First-principles data

Calculations on indium monoselenide (space group No. 58) with DFT-PBEsol yield a theoretical density of 6.307 g cm⁻³, a mean distance to the closest neighbouring atom of 2.644 Å, a unit-cell edge length a of 4.471 Å, a b of 11.05 Å, a unit cell dimension c of 4.130 Å and an average distance from Se to its 3 nearest neighbors of 2.690 Å. As measured, InSe (rhombohedral, R3m) has a density of 5.59 g/cm³.

With SevenNet-l3i5 (machine-learned potential), we obtain for a Sn-on-Ti substitution in Hf2TiCN2 (space group No. 164) (1 out of 4) a substitution energy E_sub of 5.2 eV.

With r2SCAN+D3(BJ), we obtain for the (10-10) surface of wurtzite AlN (space group P63mc) (5.4 Å film) (remark: doubtful: it includes the strain energy of another functional's geometry) a surface energy of 2.5 J/m2.

Calculations on a neutral C monovacancy (site 2 of 2) in Si5C2Ge3 (space group No. 160) (supercell size: 30 atoms) with GFN1-xTB (tight binding) yield a DOS within ~0.4 eV of E_F of 0.171 states/eV per atom.

Calculations on a Pb-on-In substitution in InNa3O2 (space group No. 47) (1 out of 4) with DFT-PBE yield a DOS within ~0.4 eV of E_F of 0.238 states/eV per atom.

With rVV10, we obtain for Bi substituting for Ge (site 1 of 2) in SnGe2Sb2Te6 (space group Cm) (1 in 6) a substitution energy E_sub of 0.2 eV.

Calculations on a (010) slab of BeZn2S2Se (space group No. 44) (22.2 Å slab) with PBE0@PBE yield an IP of 6.9 eV.

Calculations on a (010) slab of Ni2GeSi (space group No. 26) (16.9 Å slab) with BLYP yield an electron work function of 3.8 eV.